We ran DFT-LDA on Au5Fe (Cmmm, orthorhombic) and found that its mean density of states in a window of roughly ±0.2 eV centred on EF is 1.049 states/eV per atom, its electron spin polarization in an energy window around EF is -70.94 % and its maximum atom-resolved spin moment is 3.005 Bohr magnetons. When ZnNb5 (P-62m, hexagonal) (in the Zr5Zn lattice) is calculated with r2SCAN meta-GGA, the mean density of states in a window of roughly ±0.2 eV centred on EF is 1.325 states/eV per atom. We ran DFT (PBEsol) on Nb2SiP (P4mm, tetragonal) and found that its mean density of states in a window of roughly ±0.2 eV centred on EF is 0.494 states/eV per atom, its mean carrier speed at the Fermi energy is 4.315 10⁵ m/s, its GH is 90.63 GPa, its VRH-averaged elastic modulus E is 229.4 GPa, its elastic constant C11 is 253.5 GPa and its elastic constant C12 is 93.87 GPa. When ZrHfY (P3m1, trigonal) is calculated with DFT (PBEsol), the mean density of states in a window of roughly ±0.2 eV centred on EF is 1.516 states/eV per atom, the mean carrier speed at the Fermi energy is 2.926 10⁵ m/s, the GH is 29.91 GPa, the VRH-averaged elastic modulus E is 78.85 GPa, the elastic constant C11 is 120.7 GPa and the elastic constant C12 is 60.10 GPa. When LaTiPt2Ge2 (P-3m1) (on the lattice of LaScPt2Ge2) is calculated with MS-B86bl, the mean density of states in a window of roughly ±0.2 eV centred on EF is 0.656 states/eV per atom. When Cu2Mg2Ca (I4/mmm, tetragonal) is calculated with optB88-vdW, the mean density of states in a window of roughly ±0.2 eV centred on EF is 0.480 states/eV per atom. We ran DFT (PBEsol) on ZnCuLaGe2 (I-4m2, tetragonal) and found that its mean density of states in a window of roughly ±0.2 eV centred on EF is 0.427 states/eV per atom, its Drude plasma energy ħω_p averaged over directions is 3.995 eV, its in-plane Drude plasma frequency is 3.763 eV, its Drude plasma frequency for light polarized along c is 4.424 eV, its ρ0λ averaged over transport directions is 17.57 10⁻¹⁶ Ω m² and its in-plane ρ0 × λ (⊥ c) is 19.64 10⁻¹⁶ Ω m². We ran DFT (PBEsol) on SrAgBi (I41md) and found that its mean density of states in a window of roughly ±0.2 eV centred on EF is 0.331 states/eV per atom. We ran r2SCAN+rVV10 on NiCo2VTa2 (C2/m, monoclinic) and found that its mean density of states in a window of roughly ±0.2 eV centred on EF is 0.941 states/eV per atom. We ran TASK on AlPt2Ni2 (C2/m, monoclinic) and found that its mean density of states in a window of roughly ±0.2 eV centred on EF is 1.029 states/eV per atom. We ran LAK on MoOBr2I2 (C2/m, monoclinic) and found that its mean density of states in a window of roughly ±0.2 eV centred on EF is 0.284 states/eV per atom. We ran HSE06 hybrid DFT on SrMgCu2Hg2 (P-3m1) and found that its mean density of states in a window of roughly ±0.2 eV centred on EF is 0.346 states/eV per atom, its GH is 19.84 GPa, its VRH-averaged elastic modulus E is 52.61 GPa, its elastic constant C11 is 97.23 GPa, its elastic constant C12 is 53.38 GPa and its elastic constant C13 is 26.80 GPa. We ran HSE06 hybrid DFT on ordered TaSi0.5Ge0.5 (P2/m, monoclinic) and found that its mean density of states in a window of roughly ±0.2 eV centred on EF is 0.318 states/eV per atom, its mean carrier speed at the Fermi energy is 9.482 10⁵ m/s, its GH is 94.05 GPa, its VRH-averaged elastic modulus E is 241.3 GPa, its ν (Hill average) is 0.283 and its speed of sound (longitudinal, polycrystalline) is 5.108 km s⁻¹. When W (P6/mmm) is calculated with r2SCAN+rVV10, the mean density of states in a window of roughly ±0.2 eV centred on EF is 1.240 states/eV per atom and the mean carrier speed at the Fermi energy is 3.713 10⁵ m/s. When WZnF6 (P312, trigonal) is calculated with DFT-LDA (remark: doubtful: a missing or small moment may come from starting with too little spin, or none), the mean density of states in a window of roughly ±0.2 eV centred on EF is 1.531 states/eV per atom. When α-Ti (P63/mmc) (+1% uniaxial strain along [0001]) is calculated with DFT-LDA, the mean density of states in a window of roughly ±0.2 eV centred on EF is 1.140 states/eV per atom, the mean carrier speed at the Fermi energy is 2.695 10⁵ m/s, the E_strain is 0.862 meV per atom and the tension-positive uniaxial stress is 1.427 GPa.